formula & space group & system & theory & remark & result \\
\hline
Hf3ZrNi6 & Cm & - & DFT-r2SCAN & - & average DOS within approximately ±0.4 eV of the Fermi level 0.889 states/eV per atom; excess enthalpy over a mechanical mixture of Cmce Zr$_{2}$Ni$_{3}$ and Cmce Hf$_{2}$Ni$_{3}$ 0.306 meV atom⁻¹ \\
Zn$_{5}$MgS$_{5}$Se & P3m1, No. 156 & Te-for-Se substitution, 1 out of 4 & DFT (LDA) & doubtful: it includes the strain energy of another functional's geometry & energy of substitution 0.97 eV \\
Al$_{4}$CuNiRu$_{2}$(100) surface & I4mm, No. 107 & slab thickness = 8.0 Å & DFT-PBEsol & - & vacuum work function 4.92 eV \\
SnAl$_{4}$Pt$_{3}$La$_{2}$ & P$\bar{4}$m2, No. 115 & neutral Al vacancy defect (site 3 of 3), 30-atom supercell, referenced to the pure elements & DFT-r2SCAN & - & formation energy E$_{f}$ 1.06 eV \\
Pu2Pd2In & P4/mbm & (100) surface, 7.4 Å film & PBEsol+SOC & not the ground state & net magnetic moment μ 2.05 μ_B/atom \\
FeZrSb(11$\bar{2}$0) surface & P6$_{3}$mc, No. 186 & slab thickness = 10.8 Å & r2SCAN+rVV10 & - & net magnetic moment μ 0.59 μ_B/atom \\
SnTiPb$_{2}$O$_{6}$ & R3, No. 146 & neutral Pb vacancy defect (site 1 of 2), 30 atoms/cell & revPBE0 & - & calculated largest gap near E$_{F}$ 3.728 eV; calculated energy gap between occupied and unoccupied states 3.728 eV \\
CuZrGe & I4/mmm, No. 139 & Si-for-Ge substitution, 1 out of 10 & DFT-PBEsol & - & energy of substitution -0.21 eV \\
CrFrSe$_{2}$ & - & slab cut parallel to the (11$\bar{2}$0) plane, thickness ≈ 8 Å, indices referred to the ordered cell, Cs substituted for the outermost Fr & DFT-HSE06 & - & highest spin magnetic moment among all atomic sites 3.248 μB \\
Ta4NbIr5 & P4/mmm & Sc substituting for Ta (site 2 of 2), 1 in 16 & DFT-r2SCAN & - & energy of substitution -0.14 eV \\
Al$_{3}$GaIn$_{4}$Sb$_{8}$ & Fmm2, No. 42 & neutral Al-on-In antisite, 32-atom supercell, referenced to the pure elements & vdW-DF-cx & doubtful: it includes the strain energy of another functional's geometry & formation energy E$_{f}$ -0.21 eV \\
Cu$_{3}$Ta$_{2}$ & I4/mmm, No. 139 & Ni-for-Cu substitution (next to 8 Cu and 4 Ta), 1 out of 15 & DFT-r2SCAN & - & lattice parameter a 2.767 Å; c 18.44 Å; mean distance between the dopant and its 12 nearest neighbours 2.649 Å; change in cell volume per atom -0.361 % \\
CoPd2Ni5 & C2/m & - & DFT-r2SCAN & - & average DOS within approximately ±0.4 eV of the Fermi level 1.092 states/eV per atom; spin polarization around the Fermi energy -70.96 %; highest spin magnetic moment among all atomic sites 2.062 μB \\
Al$_{5}$Ir$_{4}$Ta(110) surface & P4/mmm, No. 123 & slab thickness = 8.3 Å & DFT-PBEsol & - & vacuum work function 4.86 eV \\
AuRhMg$_{2}$(110) surface & P4/mmm, No. 123 & slab thickness = 9.1 Å & DFT-HSE06 & - & average DOS within approximately ±0.2 eV of the Fermi level 0.280 states/eV per atom \\
W$_{4}$NbS$_{10}$ & Cm, No. 8 & - & rev-vdW-DF2 & - & calculated band-gap energy 0.00 eV \\